DFT results

Calculations on an isolated pair of neutral Ni and Lu atoms (lowest electronic state found, relative to the separate atoms) with scalar-relativistic LDA (remark: not checked against measurements) yield a two-body interaction energy at 1.3 Å separation of 22.93 eV, a two-body interaction energy at 1.4 Å separation of 11.44 eV, a two-body interaction energy at 1.5 Å separation of 4.550 eV, a two-body interaction energy at 1.6 Å separation of 0.455 eV, a two-body interaction energy at 1.8 Å separation of -3.357 eV and a two-body interaction energy at 2 Å separation of -4.522 eV.
With scalar-relativistic r2SCAN, we obtain for the K + In system (two neutral atoms in free space) (lowest electronic state found, relative to the separate atoms) (remark: not checked against measurements) a two-body interaction energy at 0.25 Å separation of 9686.2 eV, a two-body interaction energy at 0.3 Å separation of 6454.4 eV, a two-body interaction energy at 0.35 Å separation of 4355.7 eV, a two-body interaction energy at 0.4 Å separation of 3057.5 eV, a two-body interaction energy at 0.45 Å separation of 2219.1 eV and a two-body interaction energy at 0.5 Å separation of 1655.2 eV.
Calculations on the O + Rh system (two neutral atoms in free space) (lowest electronic state found, relative to the separate atoms) with scalar-relativistic LDA (remark: not checked against measurements) yield a two-body interaction energy at 1 Å separation of 34.00 eV, a two-body interaction energy at 1.1 Å separation of 16.82 eV, a two-body interaction energy at 1.2 Å separation of 6.433 eV, a two-body interaction energy at 1.3 Å separation of -0.020 eV, a two-body interaction energy at 1.4 Å separation of -3.711 eV and a two-body interaction energy at 1.5 Å separation of -5.632 eV.
With scalar-relativistic Hartree-Fock, we obtain for an isolated pair of neutral Be and Bi atoms (lowest electronic state found, relative to the separate atoms) (remark: not checked against measurements) a two-body interaction energy at 0.15 Å separation of 9531.7 eV, a two-body interaction energy at 0.2 Å separation of 5327.2 eV, a two-body interaction energy at 0.25 Å separation of 3325.0 eV, a two-body interaction energy at 0.3 Å separation of 2209.3 eV, a two-body interaction energy at 0.35 Å separation of 1516.9 eV and a two-body interaction energy at 0.4 Å separation of 1073.3 eV.
Calculations on an isolated pair of neutral Fe and Co atoms (lowest electronic state found, relative to the separate atoms) with scalar-relativistic MP2 (remark: not checked against measurements; far from CCSD(T), as second order isn't enough) yield a two-body interaction energy at 1.1 Å separation of 28.01 eV, a two-body interaction energy at 1.2 Å separation of 12.42 eV, a two-body interaction energy at 1.3 Å separation of 2.481 eV and a two-body interaction energy at 1.4 Å separation of 0.118 eV.
Calculations on an isolated pair of neutral Be and Na atoms (lowest electronic state found, relative to the separate atoms) with scalar-relativistic Hartree-Fock (remark: not checked against measurements) yield a two-body interaction energy at 0.05 Å separation of 9152.4 eV, a two-body interaction energy at 0.07 Å separation of 5876.6 eV, a two-body interaction energy at 0.1 Å separation of 3535.7 eV, a two-body interaction energy at 0.125 Å separation of 2496.5 eV, a two-body interaction energy at 0.15 Å separation of 1838.0 eV and a two-body interaction energy at 0.2 Å separation of 1089.2 eV.
With scalar-relativistic CCSD(T), we obtain for the V + Nb system (two neutral atoms in free space) (lowest electronic state found, relative to the separate atoms) (remark: not checked against measurements; less sure, as one determinant describes the pair poorly) a two-body interaction energy at 0.7 Å separation of 523.7 eV and a two-body interaction energy at 1.8 Å separation of -2.707 eV.
With scalar-relativistic MP2, we obtain for an isolated pair of neutral Ti and Ni atoms (lowest electronic state found, relative to the separate atoms) (remark: not checked against measurements; less sure, as one determinant describes the pair poorly; far from CCSD(T), as second order isn't enough) a two-body interaction energy at 1.8 Å separation of -2.993 eV.
Calculations on the Mg + Kr system (two neutral atoms in free space) (lowest electronic state found, relative to the separate atoms) with scalar-relativistic MP2 (remark: not checked against measurements) yield a two-body interaction energy at 3 Å separation of 0.264 eV, a two-body interaction energy at 3.25 Å separation of 0.134 eV, a two-body interaction energy at 3.5 Å separation of 0.060 eV and a two-body interaction energy at 3.75 Å separation of 0.021 eV.
Calculations on the Fe + As system (two neutral atoms in free space) (lowest electronic state found, relative to the separate atoms) with scalar-relativistic ωB97M-V (remark: not checked against measurements) yield a two-body interaction energy at 0.6 Å separation of 755.1 eV, a two-body interaction energy at 0.7 Å separation of 450.2 eV, a two-body interaction energy at 0.8 Å separation of 272.5 eV, a two-body interaction energy at 0.9 Å separation of 165.4 eV, a two-body interaction energy at 1 Å separation of 101.2 eV and a two-body interaction energy at 1.1 Å separation of 62.58 eV.
With scalar-relativistic MP2, we obtain for an isolated pair of neutral Nb and Bi atoms (lowest electronic state found, relative to the separate atoms) (remark: not checked against measurements) a two-body interaction energy at 0.5 Å separation of 3920.5 eV, a two-body interaction energy at 0.6 Å separation of 2174.7 eV, a two-body interaction energy at 0.7 Å separation of 1276.5 eV, a two-body interaction energy at 0.8 Å separation of 764.1 eV, a two-body interaction energy at 0.9 Å separation of 470.4 eV and a two-body interaction energy at 1 Å separation of 300.0 eV.
With scalar-relativistic Hartree-Fock, we obtain for an isolated pair of neutral Fe and Ir atoms (lowest electronic state found, relative to the separate atoms) (remark: not checked against measurements) a two-body interaction energy at 0.7 Å separation of 723.6 eV, a two-body interaction energy at 0.8 Å separation of 407.6 eV and a two-body interaction energy at 0.9 Å separation of 238.5 eV.